At the r2SCAN+rVV10 level, Si3Ge(110) [diamond structure (100)] on top of ZnSnP2(100) shows a shortest interatomic distance across the interface of 2.33 angstrom.

At the r2SCAN+rVV10 level, ZrTe2(0001) on top of LiI(110) shows a shortest interatomic distance across the interface of 3.66 angstrom and a dipole-induced potential shift at the interface of 0.11 eV.

According to r2SCAN+rVV10, Ti2AlC(0001) on top of RbAlF4(100) has a shortest interatomic distance across the interface of 2.10 angstrom and a dipole-induced potential shift at the interface of 2.39 eV.

According to r2SCAN+rVV10, LaMg3(100) on top of La2Si2O7(011) has a shortest interatomic distance across the interface of 2.01 angstrom and a dipole-induced potential shift at the interface of 2.59 eV.